| Formula | Symmetry | Case | Method | Remark | Result |
|---|---|---|---|---|---|
| amorphous In-Ga oxide (In:Ga = 1:5) | - | O atom (bonded to 2 In and 1 Ga; 3.92 Å from the defect) at an O vacancy (charge +2; the missing O was bonded to 2 In and 2 Ga; nearest metals Ga at 1.7 Å, Ga at 2.2 Å, In at 2.5 Å, In at 2.9 Å and Ga at 3.1 Å) | r2SCAN | such values missed their lab check; a learned potential made the glass; includes a lasting rearrangement of the glass | quadrupole coupling C_Q of ¹⁷O 3.95 MHz; field-gradient asymmetry η 0.40 |
| hydrogenated amorphous silicon carbonitride (SiCN:H) with 21% H (modelled as Si46N32C26H28) | - | one H2O molecule, at one cell's bottleneck, in a ring of 10 Si, 6 C and 4 N atoms, centred 1.71 Å from the nearest atom of the undisturbed glass, closest contact H to H 1.60 Å | r2SCAN+rVV10 | not checked against measurements; the glass is a bond-switching model; for the intact gas, which may also react with the glass | barrier to permeation (highest point of the easiest path through the glass, relative to the free gas) -0.04 eV; barrier to diffusion (highest point of the easiest path through the glass, relative to the lowest site) 1.21 eV; zero-point correction to the barrier to permeation 0.09 eV |
| amorphous indium gallium zinc oxide with an atomic ratio of In:Ga:Zn = 3:1:1 | - | O atom (bonded to 2 In, 1 Ga and 1 Zn; to 1 In, 1 Ga and 1 Zn without the defect; 3.42 Å from the defect) at interstitial H (charge -1; as a hydroxyl; nearest metals Ga at 2.4 Å, Zn at 2.5 Å, In at 2.6 Å, In at 2.8 Å and In at 2.9 Å) | HSE06 on r2SCAN geometries | such values missed their lab check; a learned potential made the glass; it may ionize in a larger cell; metals trap two of the electrons, and in HSE06 such forms are almost never as stable as charge +1; includes a lasting rearrangement of the glass | quadrupole coupling C_Q of ¹⁷O 4.22 MHz |
| wurtzite AlN | P63mc | Si on Al's site next to interstitial N, charge -1, spin 1/2, about C1 symmetry, nucleus: N with 3 Al at 1.84 to 1.95 Å and 1 Si at 1.85 Å, 1.85 Å from the atom with the most spin | r2SCAN on HSE06 geometries | this charge is never the stable one; in a test radical the isotropic part was over 25% off the all-electron value | isotropic ¹⁴N hyperfine coupling a 34.2 MHz; axial ¹⁴N hyperfine coupling b (A∥ = a + 2b) 2.95 MHz |
| As dangling bond (backed by two Ga) with S in place of the As near the interface of Al2O3 on As-terminated GaAs(001) | - | distance from interface 1 0.7 Å, within GaAs, upper (001) face ending in As and adjoining Al2O3 | TASK | one site in one model; shallow levels aren't counted | stable charge across the gap of GaAs 0.00 e |
| one Ir atom adsorbed on Si(111) with each topmost Si atom capped by a single F | - | - | rev-vdW-DF2 | the same calculation in r2SCAN+rVV10 missed its lab check on barriers; it lies within the top layers, so is no ordinary adatom; the saddle lies beneath the surface; an idealized termination | hopping diffusion barrier in the easiest direction 0.467 eV |
| hydroxylated wurtzite ZnO(0001) (5.6 bridging OH/nm²) | - | surface Zn atom (bonded to 3 O, and to F of the adsorbate; 1.4 Å below the adsorbate-free surface's top heavy atom) beside intact adsorbed MoF6, 0.92 nm⁻² coverage | r2SCAN+rVV10 | the slab has an unscreened polarization field; partly dissociated, with a bond stretched by over 18%; a bond of the surface opens | shortest bond length Zn-O 1.94 Å; longest bond length Zn-O 1.97 Å; bond length Zn-F (to the adsorbate) 2.15 Å |
| non-crystalline In-Zn oxide of metal composition In:Zn = 1:1 | - | In atom (bonded to 4 O; 3.92 Å from the defect) at an O vacancy holding one H (charge +1; as H on metal; the missing O was bonded to 3 In; nearest metals In at 1.9 Å, In at 2.3 Å, In at 2.6 Å, Zn at 3.3 Å and Zn at 3.3 Å) | LAK on r2SCAN geometries | such values missed their lab check, which had only other elements; a learned potential made the glass; includes a lasting rearrangement of the glass | quadrupole coupling C_Q of ¹¹⁵In 358 MHz |
| zirconium trialuminide | I4/mmm, tetragonal | randomly distributed N interstitials, Strukturbericht D023, 5.8 defects/100 lattice sites | r2SCAN on PBEsol geometries | the interstitials may not be on their most stable site | density of states at the Fermi level 0.25 states/(eV atom) |
| amorphous In-Zn oxide (In:Zn = 1:5) | - | O atom (neighbours Zn at 1.93 Å (which has 4 O), Zn at 1.97 Å (4 O), Zn at 2.03 Å (4 O), In at 2.14 Å (5 O); 2.63 Å from the defect) at interstitial H (charge -1; as H on metal; nearest metals In at 1.8 Å, Zn at 1.8 Å, Zn at 2.8 Å, Zn at 2.9 Å and Zn at 3.0 Å) | HSE06 on r2SCAN geometries | such values missed their lab check; a learned potential made the glass; usually not the lowest form at this charge; the sign means little, as η is near 1 | quadrupole coupling C_Q of ¹⁷O -1.51 MHz; field-gradient asymmetry η 0.91 |
| (CH3)3CNH2* → CH3C(CH2)(CH3)NH2* + H* on Ru(0001) precovered with 4.9 C2H5/nm² | - | in-plane cell area 1.02 nm² | RPBE//rev-vdW-DF2 | the layer rearranges into a higher form than its reference, and a lower one may exist; the layer has a lower arrangement that the search missed; the search may have missed a lower arrangement of the layer; the reactant is unbound in this method, so this means little | activation barrier from the adsorbed reactant 1.07 eV |
| the reaction Si3H8* → SiH3SiH2* + SiH3* on Si-terminated PtSi(011) (axes b < a < c) precovered with 6.3 Cl per nm² | - | 1.58 nm² cell | r2SCAN+rVV10//rev-vdW-DF2 | not checked against measurements; the surface itself rearranges | reaction energy (each species adsorbed separately) -0.14 eV |
| monoclinic hafnium oxide | - | Y_Hf–Li_i complex, charge -1, spin 1/2, about C1 symmetry, nucleus: Y with 7 O at 2.16 to 2.33 Å, part of the defect, 3.51 Å from the atom with the most spin | r2SCAN on HSE06 geometries | this charge is never the stable one | net spin on the atom (in its Voronoi cell) 0.000 electrons |
| HCHO adsorbed on Ir(111) precovered with 1.9 (EtCp) per nm² | - | 1.61 nm² cell | rev-vdW-DF2 | - | shortest bond from adsorbate C to surface Ir 2.10 Å; shortest bond from adsorbate O to surface Ir 2.22 Å; C-H bond length within the adsorbate 1.10 Å; C-O bond length within the adsorbate 1.42 Å |
| tantalum phosphide | I41md, tetragonal | freestanding 1.83-nm-thick (100)-oriented thin film, 11-atomic-layer-thick film | PBEsol + non-self-consistent spin-orbit coupling on rescaled r2SCAN geometries | functionals differ widely on its moments | density of states at the Fermi level 0.297 states/(eV atom) |
| amorphous indium gallium zinc oxide with an atomic ratio of In:Ga:Zn = 2:3:1 | - | Ga atom (bonded to 4 O; 2.38 Å from the defect) at an O vacancy holding one H (charge +1; as H on metal; the missing O was bonded to 1 In, 2 Ga and 1 Zn; nearest metals Ga at 2.0 Å, Zn at 2.1 Å, In at 2.3 Å, Ga at 2.4 Å and Ga at 3.4 Å) | r2SCAN | not checked against measurements; a learned potential made the glass; includes a lasting rearrangement of the glass; without the cell's charged background, about 0.2 eV higher per unit of positive charge; with the core hole its sign may differ | initial-state Ga 1s binding-energy shift (relative to its element's mean in the defect-free film) -0.21 eV; initial-state Ga 1s binding-energy shift (relative to the same atom without the defect) -0.12 eV |
| gallium arsenide | F-43m, cubic | N_As at the Ga core of the perfect 60° dislocation, Burgers vector 1/2⟨110⟩, line along ⟨110⟩, glide plane (111), core structure: glide set, with a 5/7 ring and a single period, one defect per 16.0 Å of line | r2SCAN | - | distance from N to its nearest atom (at the core, charge 0) 1.99 Å; Löwdin charge of N (at the core, charge 0) -0.74 e; distance of its best site from the core's centre (charge 0) 3.3 Å; excess Voronoi volume of its best site in the clean core (charge 0) -5.9 % |
| gaseous CH2=NH | - | name: methanimine | G0W0@ωB97X-D3(BJ)//ωB97X-D3(BJ) | not checked against measurements | binding energy of occupied level 5 (counted from the highest, with levels of like energy grouped) 21.0 eV; binding energy of occupied level 6 (counted from the highest, with levels of like energy grouped) 28.8 eV |
| gas-phase dissociative electron attachment e⁻ + MgCp(NCO) → Mg(NCO) + Cp⁻ | - | - | CCSD(T)//ωB97X-D3(BJ) | not checked against measurements | thermochemical threshold energy at 0 K 1.88 eV |
| Ta3N5 in non-crystalline form | - | reaction Ta-N + H2 → Ta-H + H-N of one molecule with one Ta-N bond, one 2.2 Å bond screened for low saddle-point and product energies, nearest neighbours 6 N for the attacked Ta and 3 Ta for the leaving N, whose remaining bonds lie 94° and 172° from this one | r2SCAN+rVV10 | a learned potential made the glass | zero-point correction to the energy of the molecule beside the bond before it reacts (relative to the free gas and the empty glass) 0.15 eV |
| zinc-blende ZnSe | F-43m | Bi on Se's site | G₀W₀@r2SCAN + r2SCAN relaxation energies | spin-orbit coupling matters here, and is left out; the host's gap may be too narrow; not converged with the cell's size; not checked against measurements | transition level above valence band (0/-1) 1.44 eV |
| (111) face of bare rhodium | - | ordered monolayer of the phosphonic acid C8H19O3P (R-PO(OH)2 → RPO3* + H2, R = octyl), 3.22 molecules/nm², 1 per cell | optB88-vdW on rev-vdW-DF2 geometries | this kind of calculation missed its lab check; such changes were mostly too negative; noisy by about 0.05 eV | change in work function on coating -0.79 eV |
| gas-phase dissociation MoO(NMe2)⁺ → MoO + NMe2⁺ (rearranged) | - | - | ωB97M-V//ωB97X-D3(BJ) | not checked against measurements | dissociation energy at 0 K 2.21 eV |
| 3C-gallium phosphide | - | Si_Ga–Va_Ga complex, net charge -2 e | r2SCAN | such values missed their lab check, which had only other elements; one k-point can split like atoms by about 0.3 eV | initial-state P 2p binding-energy shift from the perfect crystal (one atom 4.0 Å from the defect's centre) -0.04 eV; initial-state Ga 2p binding-energy shift from the perfect crystal (one atom 4.2 Å from the defect's centre) -0.75 eV; initial-state Ga 2p binding-energy shift from the perfect crystal (mean over 4 atoms 5.0 Å from the defect's centre) -0.78 eV; initial-state Ga 2p binding-energy shift from the perfect crystal (one atom 5.7 Å from the defect's centre) -0.75 eV |